Task: estimate the r²SCAN with semicore states result for an O atom (bonded to 3 Zn at 1.90 to 1.94 Å) in amorphous indium zinc oxide with an atomic In:Zn ratio of 1:3 (defect-free, melt-quenched sample 5) (remark: such values missed their lab check; a learned potential made the glass).
Answer: C_Q (e²qQ/h) of ¹⁷O 3.49 MHz

Task: estimate the r2SCAN result for an O atom (bonded to 3 Ga; 2.73 Å from the defect) at an O vacancy with one H 4.1 Å away (charge +1; as H on metal; the missing O was bonded to 3 Ga; the metals nearest to the vacant site are Ga at 2.2 Å, Ga at 2.6 Å, Ga at 2.9 Å, Ga at 3.1 Å and Ga at 3.1 Å) in amorphous indium gallium oxide with an atomic In:Ga ratio of 1:5 (remark: such values missed their lab check; a learned potential made the glass).
Answer: C_Q (e²qQ/h) of ¹⁷O 6.86 MHz and quadrupolar asymmetry parameter ηQ 0.38

Task: estimate the r²SCAN with semicore states result for an O atom (bonded to 3 Ga at 1.83 to 1.88 Å) in amorphous gallium zinc oxide with an atomic Ga:Zn ratio of 1:2 (defect-free, melt-quenched sample 3) (remark: such values missed their lab check; a learned potential made the glass).
Answer: C_Q (e²qQ/h) of ¹⁷O 5.25 MHz

Q: What does LAK on r²SCAN geometries give for an O atom (bonded to 3 Ga at 1.84 to 2.00 Å) in amorphous In-Ga oxide (In:Ga = 1:2) (defect-free, quenched sample 8) (remark: such values missed their lab check; a learned potential made the glass)?
A: The C_Q (e²qQ/h) of ¹⁷O is 5.38 MHz.

Q: What does r²SCAN with semicore states give for an O atom (bonded to 2 In and 1 Zn at 2.01 to 2.15 Å) in amorphous In-Zn oxide (In:Zn = 2:1) (defect-free, quenched sample 6) (remark: such values missed their lab check; a learned potential made the glass)?
A: The C_Q (e²qQ/h) of ¹⁷O is 5.05 MHz.

Task: estimate the r2SCAN result for an O atom (bonded to 3 In; 2.20 Å from the defect) at interstitial H (charge +1; as a hydroxyl; nearest metals In at 2.6 Å, In at 2.6 Å, In at 3.0 Å, In at 3.4 Å and In at 3.4 Å) in amorphous indium gallium oxide with an atomic In:Ga ratio of 1:1 (remark: such values missed their lab check; a learned potential made the glass; the sign means little, as η is near 1).
Answer: C_Q (e²qQ/h) of ¹⁷O -2.96 MHz and quadrupolar asymmetry parameter ηQ 0.91

Task: estimate the LAK on r²SCAN geometries result for an O atom (bonded to 2 Ga and 1 Zn at 1.84 to 1.98 Å) in amorphous In-Ga-Zn oxide (In:Ga:Zn = 1:3:2) (defect-free, quenched sample 6) (remark: such values missed their lab check; a learned potential made the glass).
Answer: C_Q (e²qQ/h) of ¹⁷O 4.25 MHz

Q: What does r2SCAN give for an O atom (bonded to 4 In; 3.93 Å from the defect) at interstitial H (charge -1; as H on metal; nearest metals In at 1.8 Å, In at 2.0 Å, In at 3.1 Å, In at 3.2 Å and In at 3.2 Å) in amorphous-phase In2O3 (remark: such values missed their lab check; a learned potential made the glass; usually not the lowest form at this charge)?
A: The C_Q (e²qQ/h) of ¹⁷O is -1.86 MHz and the quadrupolar asymmetry parameter ηQ is 0.65.

Task: estimate the r²SCAN with semicore states result for an O atom (bonded to 2 In and 1 Ga at 1.84 to 2.17 Å) (the lower in coupling of 2 such) in amorphous oxide with a metal composition of In:Ga:Zn = 4:1:1 (defect-free, melt-quenched sample 6) (remark: such values missed their lab check; a learned potential made the glass).
Answer: C_Q (e²qQ/h) of ¹⁷O 4.82 MHz

Q: What does r²SCAN with semicore states give for an O atom (bonded to 1 In, 1 Ga and 1 Zn at 1.86 to 2.11 Å) in amorphous In-Ga-Zn oxide (In:Ga:Zn = 3:2:1) (defect-free, quenched sample 3) (remark: such values missed their lab check; a learned potential made the glass)?
A: The C_Q (e²qQ/h) of ¹⁷O is 6.76 MHz.

Q: What does r²SCAN with semicore states give for an O atom (bonded to 2 In and 1 Ga at 1.83 to 2.15 Å) in amorphous oxide with a metal composition of In:Ga:Zn = 2:3:1 (defect-free, melt-quenched sample 6) (remark: such values missed their lab check; a learned potential made the glass)?
A: The C_Q (e²qQ/h) of ¹⁷O is 5.55 MHz.

Q: What does r2SCAN give for an O atom (bonded to 3 Ga; 2.83 Å from the defect) (the higher in coupling of 2 such) at an O vacancy holding one H (charge -1; as H on metal; the missing O was bonded to 2 Ga and 1 Zn; nearest metals Ga at 1.6 Å, Ga at 1.6 Å, Zn at 2.3 Å, Ga at 2.9 Å and Ga at 3.1 Å) in amorphous Ga-Zn oxide (Ga:Zn = 5:1) (remark: such values missed their lab check; a learned potential made the glass; metals trap two of the electrons)?
A: The C_Q (e²qQ/h) of ¹⁷O is 5.96 MHz and the quadrupolar asymmetry parameter ηQ is 0.39.